Calculated properties

Formula & Symmetry & Theory & Result \\
\hline
Bi$_3$InS$_6$ & Cmc2$_1$, no. 36 & r²SCAN shifted to the HSE06 gap + spin-orbit coupling & calculated excess of the optical onset over the energy gap 0.06 eV; direct absorption onset at α = 10 μm⁻¹ 1.90 eV; α$_{dir}$(589 nm) 20 per μm; limiting efficiency of a 0.5-micrometre-thick solar cell based on the direct absorption spectrum 28.8 % \\
KHoZnSe$_3$ & Cmcm, no. 63 & r²SCAN+rVV10 & CBM effective mass 0.55 mₑ \\
SrYCr$_2$O$_8$ & F222, no. 22 & r²SCAN+U & Weiss constant θ 14 K \\
LiLaSbH & P4/nmm, no. 129 & r2SCAN & CBM effective mass 0.38 mₑ \\
CaLa$_4$Al$_5$ & P4/mmm, no. 123 & r2SCAN & 3d-projected local density of states at the Fermi level per eV per calcium atom 0.48; 5d-projected local density of states at the Fermi level per eV per lanthanum atom 0.67; 4f-projected local density of states at the Fermi level per eV per lanthanum atom 0.074; 3p-projected local density of states at the Fermi level per eV per aluminum atom 0.35 \\
Y$_3$PdZn$_3$Ge$_2$ & P-62m, no. 189 & r2SCAN & average interband dielectric loss factor ε″ over the 800–2500 nm band 24 \\
Ta3SeI3Br4 & P3m1 & r²SCAN+rVV10 & electron effective mass m$_n$* (density of states) 4.9 mₑ; N$_C$ (300 K) 2.7e+20 cm^-3; E$_{CB2}$ − E$_{CB1}$ 1.00 eV; effective mass of holes 7.2 mₑ; hole DOS effective mass 15 mₑ; valence band effective density of states N$_v$ at 300 K 1.4e+21 cm^-3 \\
La$_2$CoPtN & P4/mmm, no. 123 & r2SCAN & formation enthalpy -0.99 eV per atom \\
LuCuW$_2$O$_8$ & P2/c, no. 13 & r2SCAN & effective electron mass in the b direction 2.5 mₑ; effective electron mass m*$_e$ (∥ [10−1]) 2.6 mₑ; electron eff. mass (21° off the (100) normal) 7.3 mₑ \\
Mg2Cu2Al & Immm & r2SCAN & L* (CIELAB colour) 83; a* coordinate in CIELAB color space 2; b* -7; C* (CIELAB color) 8 \\
C$_9$H$_9$NO$_3$ & P-1, no. 2 & r2SCAN & r2SCAN band gap without spin-orbit coupling 1.88 eV \\
Mn$_6$Ga$_5$Al & Cmmm, no. 65 & r2SCAN & net magnetization 0.00 Bohr magnetons per atom \\
CaYAgIn & F-43m, no. 216 & r2SCAN & ⟨q$_{Bader}$⟩(Ca) 1.34 e; ⟨q$_{Bader}$⟩(Y) 1.53 e; ⟨q$_{Bader}$⟩(Ag) -1.26 e; ⟨q$_{Bader}$⟩(In) -1.61 e \\
Mn$_3$TiSe$_6$ & R3, no. 146 & HSE06 & calculated band gap 0.00 eV \\
pyrite-type GeN2 & Pa-3 & r2SCAN & occupation n_4s per Ge atom 0.9; band center ε_4s − E$_{VBM}$ of occupied Ge states -9.95 eV; occupation n_4p per Ge atom 1.3; band center ε_4p − E$_{VBM}$ of occupied Ge states -5.84 eV; occupation n_2p per N atom 3.7; band center ε_2p − E$_{VBM}$ of occupied N states -5.20 eV \\
La2MgIr3Sb4 & P-4m2 & r2SCAN & N(E$_F$) with SOC 0.35 per eV per atom \\